First-principles data

r2SCAN+rVV10 on rescaled PBEsol geometries run on Cu (Fm-3m), adsorbed atomic B on the (111) surface, unreconstructed, with the A step (close-packed, with a square microfacet), on the vicinal (557) surface with terraces 12.4 Å wide, one B per 7.6 Å of step, with B in the terrace's middle, in an hcp hollow, bonded to 3 Cu of the terrace (remark: not checked against measurements) finished: energy relative to its best terrace site = 0.00 eV
r2SCAN+rVV10 run on SiH3(NMe2) adsorbed on hydroxylated tetragonal SrTiO3(001), SrO-ended, with 3.3 OH that bridge two Sr and 3.3 lattice OH per nm², intact molecule, surface coverage 0.83 nm^-2 (remark: the real surface's reconstruction is left out; the surface is metastable, as it has a lower form; a bond of the surface opens) finished: deformation energy of the surface = 1.17 eV, deformation energy of the adsorbate = 3.23 eV, interaction energy of the deformed adsorbate and surface = -6.05 eV, nonlocal dispersion term of the adsorption energy = -0.48 eV
LC-ωPBE-D3(BJ)/SMD//B3LYP-D4 run on the aqueous oxidation of the Si-Si bond of Si(SiH3)(OH)2-SiH3 (a cluster model of silicon) by Br2, 3 further explicit waters, etchant at 1 mol/L, one-step oxidation (remark: this method missed its lab check) finished: Gibbs energy of the reactant complex relative to the separated reactants (25 °C) = 22.1 kJ/mol, Gibbs energy of the transition state relative to the separated reactants (2 Si-Br bonds form, Si-Si breaks and Br-Br breaks, 25 °C) = 79.1 kJ/mol, Gibbs energy of the product complex relative to the separated reactants (25 °C) = -331.9 kJ/mol
HSE06 on r2SCAN geometries run on amorphous In-Zn oxide (In:Zn = 1:2), In atom (bonded to 5 O; 3.53 Å from the defect) at an O vacancy (charge 0; the missing O was bonded to 2 In and 2 Zn; nearest metals In at 1.5 Å, Zn at 1.9 Å, Zn at 2.4 Å, In at 2.5 Å and Zn at 2.9 Å) (remark: such values missed their lab check, which had only other elements; a learned potential made the glass; includes a lasting rearrangement of the glass) finished: quadrupole coupling C_Q of ¹¹⁵In = 145 MHz
r2SCAN meta-GGA run on H at an O vacancy site in amorphous In Si oxide with In and Si in the atomic ratio 14:1, charge q = +1, H threefold coordinated to In at 1.94, 2.05 and 2.43 Å, with its closest O 2.60 Å away (remark: a learned potential made the glass; this method's wavenumbers just missed their lab check) finished: highest harmonic wavenumber of H = 1303 cm-1, Bader charge of H = -0.49 e
r2SCAN on HSE06 geometries run on bixbyite In₂O₃ (Ia-3), phosphorus at the oxygen position, charge +2, spin 1/2, about C1 symmetry, nucleus: In with 6 O at 2.10 to 2.26 Å, 3.26 Å from the atom with the most spin (remark: this charge is never the stable one) finished: quadrupole coupling eQVzz/h of ¹¹⁵In = 167 MHz, net spin on the atom (in its Voronoi cell) = 0.004 electrons
r2SCAN with half a core hole run on amorphous Ga-Zn oxide (Ga:Zn = 2:1), O atom (neighbours Ga at 1.85 Å (which has 4 O), Ga at 1.94 Å (5 O), Ga at 1.99 Å (4 O), Ga at 2.25 Å (5 O)), defect-free, quenched sample 4, 1 eV broadening, energy scale calibrated to ZnO's measured peak (remark: not checked against measurements; a learned potential made the glass) finished: peak cross-section of the O K-edge absorption (1st of 4 peaks) = 1.24 Mb, peak cross-section of the O K-edge absorption (2nd of 4 peaks) = 1.02 Mb, peak cross-section of the O K-edge absorption (3rd of 4 peaks) = 1.15 Mb, peak cross-section of the O K-edge absorption (4th of 4 peaks) = 0.46 Mb
PBEsol ΔSCF on r2SCAN+rVV10 geometries run on bare Al(111), C atom (in C2H6N; bonded to 3 H and N; one of 2 alike) of the adsorbed product of the step Hf(NMe2)4 → Hf(NMe2)3* + NMe2*, coverage 0.91 per nm² (remark: not checked against measurements; the product may have lower forms) finished: core-level C 1s binding-energy shift (relative to C bonded to 3 H and N in gaseous Hf(NMe2)4, a mean over 8 such atoms, after adding the adsorbate-free surface's work function) = -1.19 eV
r2SCAN on HSE06 geometries run on hexagonal GaN, complex formed by magnesium at the gallium position and manganese at the gallium position, charge -1, spin 2, about Cs symmetry, nucleus: Ga with 4 N at 1.92 to 1.95 Å, 3.21 Å from the atom with the most spin, mean of 2 alike (remark: the isotropic part lacks core polarization; in a test radical the isotropic part was over 25% off the all-electron value) finished: isotropic ⁶⁹Ga hyperfine coupling a = 15.9 MHz, axial ⁶⁹Ga hyperfine coupling b (A∥ = a + 2b) = 0.95 MHz
rev-vdW-DF2//r2SCAN+rVV10 run on bare InP(111)A(2×2) slab, reaction Sb(CH3)3(g) → Sb(CH3)2* + CH3* (dissociative adsorption; Sb(CH3)2 goes to the P atom and CH3 to the In atom) at two bonded surface atoms (bare In and bare P), periodic surface cell, 1.80 nm² (remark: r2SCAN+rVV10 missed its lab check on barriers; a higher saddle may lie on the way; a spin crossing wasn't calculated; its electronic state is in doubt; the path was followed in a higher electronic state) finished: activation barrier (from the adsorbed state) = 1.63 eV, transition-state energy (relative to the separated reactants) = 1.02 eV, reverse barrier (from an intermediate) = 1.32 eV
r2SCAN meta-GGA run on amorphous InGaZnO_x (In/Ga/Zn molar ratio 2/1/3), Zn atom (bonded to 4 O; 3.13 Å from the defect) at an O vacancy holding two H (charge +2; as one H on metal and a hydroxyl; the missing O was bonded to 1 Ga and 3 Zn; nearest metals Zn at 1.9 Å, Zn at 2.0 Å, Zn at 2.3 Å, Ga at 3.1 Å and Zn at 3.4 Å) (remark: not checked against measurements; a learned potential made the glass; without the cell's charged background, about 0.2 eV higher per unit of positive charge; with the core hole its sign may differ) finished: initial-state Zn 1s binding-energy shift (relative to its element's mean in the defect-free film) = 0.04 eV, initial-state Zn 1s binding-energy shift (relative to the same atom without the defect) = 0.27 eV
r2SCAN meta-GGA run on amorphous In-Ga mixed oxide with a molar In-to-Ga ratio of 1:1, O atom (bonded to 1 In and 2 Ga at 1.85 to 2.18 Å), quenched structure 7, no defects (remark: such values missed their lab check; a learned potential made the glass; the sign means little, as η is near 1) finished: quadrupole coupling C_Q of ¹⁷O = 2.53 MHz, field-gradient asymmetry η = 0.92
PBEsol on rescaled r2SCAN geometries run on cubic Mo (Im-3m), W-F complex (substitutional W and off-center substitutional F on two Mo sites), separated by 4.17 Å, their lattice sites by 3.15 Å, no host atom adjacent to both, 5 Mo around F, 108-site supercell (remark: the same calculation in r2SCAN missed its lab check on indium's pairs in Cu and Ag; may include binding to the vacancy beside F) finished: binding energy (positive if they attract) = 0.008 eV
ωB97X-D3(BJ) run on gaseous YPhCl2⁺, doublet, rearranged, cation of: dichloro(phenyl)yttrium finished: shortest Y-C distance = 2.754 Å, shortest Y-Cl distance = 2.392 Å
PBE0-D3(BJ)//ωB97X-D3(BJ) run on gas-phase silyl group transfer between Ta(CH₃O)₅ and Si₂H₆ producing Ta(CH₃O)₄(SiH₃) and SiH₃OCH₃ (remark: not checked against measurements) finished: reaction enthalpy at 298 K = 39.6 kJ/mol
RPBE ΔSCF on r2SCAN+rVV10 geometries run on adsorbate-free Co (0001) facet, surface Co atom (bonded to 9 Co, and to Cl of the adsorbate; 0.1 Å above the adsorbate-free surface's top heavy atom; one of 2 alike) beside the adsorbed product of the step BCl3 → BCl2* + Cl*, adsorbed at a surface density of 1.19 × 10¹⁴ per cm² (remark: its lab check passed, but had no case like this; its calibration, in a metal, may not carry over; the product may have lower forms; about the mean of a spin-split line) finished: core-level Co 2p3/2 binding energy (from the Fermi level, calibrated to one measured line) = 778.11 eV
PBEsol ΔSCF on r2SCAN+rVV10 geometries run on amorphous InGaZnO4 with 6.9 OH per nm², F atom (in a molecule with no bond to the surface; bonded to H; accepting 2 H bonds from O, donating an H bond to O) of intact adsorbed HF, coverage 0.86 per nm² (remark: not checked against measurements; one small patch, and a learned potential made the glass; the surface is metastable, as it has a lower form; at best metastable, as a reacted form is lower; a bond of the surface opens) finished: core-level F 1s binding-energy shift (relative to F bonded to H in gaseous HF) = -4.88 eV
optB88-vdW//rev-vdW-DF2 run on Sc(Me-amd)Cp2 adsorbed on Al/Sc-terminated Al3Sc(111) precovered with 15.3 Al per nm², 2.03 nm² cell, Me-amd: N,N'-dimethylacetamidinate (remark: the same calculation in rev-vdW-DF2 missed its lab check on clean surfaces; the surface itself rearranges; the layer rearranges into a higher form than its reference, and a lower one may exist; the clean surface was searched harder than the layer) finished: change in adsorption energy from the clean surface (positive if weaker) = 0.10 eV
LAK on r2SCAN geometries run on amorphous Ga-Zn mixed oxide with a molar Ga-to-Zn ratio of 1:2, Zn atom (bonded to 4 O; 3.87 Å from the defect) at an O vacancy holding two H (charge 0; as two H on metals; the missing O was bonded to 4 Zn; nearest metals Zn at 1.6 Å, Zn at 1.8 Å, Zn at 2.3 Å, Zn at 2.6 Å and Zn at 3.4 Å) (remark: such values missed their lab check; a learned potential made the glass) finished: quadrupole coupling C_Q of ⁶⁷Zn = 27.5 MHz
rev-vdW-DF2 run on adsorbed O atom on Rh(211) in the presence of preadsorbed ethylcyclopentadienyl (1.7 nm⁻²), cell cross-section 1.78 nm^2 finished: net Bader charge on the adsorbate = -0.75 e, work function change on adsorption = 0.14 eV, highest harmonic wavenumber of the adsorbate = 532 cm-1
r2SCAN+rVV10 run on free-standing La₂O₃ (0001) thin film of 4 cation layers (hexagonal, P-3m1), indexed with a = 3.9 Å, b = 3.9 Å, c = 6.1 Å, (2×2) slab, each surface with 1 adsorbed NH₃ per 53 Å² (remark: not checked against measurements; sensitive to the arrangement of H; the k-mesh can miss a band edge) finished: electron affinity (from the bulk band edge, mean of both faces) = 0.32 eV
PBEsol (partly with r2SCAN force constants) + T-matrix and Boltzmann transport run on 3C-SiC (F-43m), Br on C's site, charge +1, no free-carrier scattering, 1e20 defects/cm³ (remark: the same calculation in r2SCAN missed its lab check on dopants that give free carriers; may not be converged in the phonon mesh; from a small supercell, whose images affect the defect strongly) finished: lattice thermal conductivity at 300 K (with only the defect's mass change) = 211 W/(m K)
r2SCAN+rVV10//rev-vdW-DF2 run on CH₃CH(CH₃)OH on Cp-precovered Ru(0001) (1.9 Cp/nm²), cell cross-section 1.59 nm^2 (remark: the same calculation in rev-vdW-DF2 missed its lab check on clean surfaces) finished: adsorption energy (negative if bound) = -0.87 eV
DD-PBE0 on HSE06 geometries run on ZrHfO₄ (Pc), complex formed by aluminum at the hafnium position and an interstitial hydrogen atom, polar orthorhombic phase, Hf and Zr in alternate (001) planes, charge -1, spin 1/2, about C1 symmetry, nucleus: Zr with 7 O at 2.06 to 2.48 Å, with the most spin (remark: hardly checked against measurements for such a metal; this charge is never the stable one; much of the isotropic part may be the PAW potential's error; the isotropic part is numerically unsure by about 3 MHz; the orbital term is left out, and may be large; the isotropic part lacks core polarization) finished: isotropic ⁹¹Zr hyperfine coupling a = 79.9 MHz
RPBE//r2SCAN+rVV10 run on H-covered AlN(000-1) surface, reaction GaCl(g) → GaCl* (adsorption of a growth species), θ_H = 0.75 ML, cell area 1.00 nm² (remark: not checked against measurements) finished: adsorption energy (negative if bound) = -0.62 eV
r2SCAN on r2SCAN+rVV10 geometries run on a-GeO₂, reaction Ge-O + CH3OH → Ge-OCH3 + H-O of one molecule with one Ge-O bond, site selected as typical, Ge–O distance 1.76 Å, first shell of 4 O for the attacked Ge and 2 Ge for the leaving O, Ge–O–Ge = 116° (remark: not checked against measurements; a learned potential made the glass) finished: energy of the molecule beside the bond before it reacts (relative to the free gas and the empty glass) = 0.31 eV
B3LYP-D4/C-PCM run on Ge–O bond cleavage by HF in the germanium silicate cluster model GeF₃-OSi(OH)₃ in aqueous solution, extra explicit waters: 3, etchant: 1 M, mechanism: associative (remark: this method missed its lab check) finished: Gibbs energy rise at 25 °C (between the two points that set ωB97M-V's barrier) = 39.2 kJ/mol
r2SCAN+rVV10 on rev-vdW-DF2 geometries run on clean rutile SnO₂ (110) surface, ordered monolayer of the phosphonic acid C12H24F3O3P (R-PO(OH)2 → RPO3H* + H*, R = 12,12,12-trifluorododecyl, H* on a surface anion), Γ = 4.66 molecules nm⁻², 2/cell (remark: this kind of calculation missed its lab check; sensitive to the slab's thickness; such changes were mostly too negative; not every molecule is bonded to the surface) finished: change in work function on coating (the step in the vacuum level, with no band bending) = -0.27 eV
r2SCAN meta-GGA run on hexagonal ZnO (P6₃mc), Cu_Zn at a c-type screw threading dislocation, pure screw, b = [0001] along its own line, minimum-energy core found, single defect in a cell 10.4 Å long along the line finished: distance from Cu to its nearest atom (at the core, charge 0) = 1.94 Å, Löwdin charge of Cu (at the core, charge 0) = 1.11 e, Hirshfeld moment of Cu (at the core, charge 0) = 0.59 μB, distance of its best site from the core's centre (charge 0) = 1.6 Å, excess Voronoi volume of its best site in the clean core (charge 0) = 3.2 %
DD-PBE0 on HSE06 geometries run on baddeleyite-type HfO₂, complex formed by indium at the hafnium position and an interstitial copper atom, charge +1, spin 1/2, about C1 symmetry, nucleus: Hf with 7 O at 2.05 to 2.22 Å and 1 Cu at 2.58 Å, 2.58 Å from the atom with the most spin finished: net spin on the atom (in its Voronoi cell) = -0.005 electrons
ωB97M-V/SMD//B3LYP-D4 with 12 explicit outer waters run on the aqueous equilibrium [Zn(C2H6O7P2)(H2O)4] ⇌ [Zn(C2H5O7P2)(H2O)4]⁻ + H⁺, ligand, in any protonation state: 1-hydroxyethane-1,1-diphosphonate (remark: this method missed its lab check; the method's mean absolute error on like measurements is 1.6 log units) finished: pKa at 25 °C = 2.3, standard Gibbs energy of reaction at 25 °C = 12.9 kJ/mol
PBE0-D3(BJ)//ωB97X-D3(BJ) run on gas-phase dissociative ionization e⁻ + Te(OiPr)2 → Te(OiPr)⁺ + OiPr + 2 e⁻ (remark: not checked against measurements) finished: thermochemical threshold energy at 0 K = 10.31 eV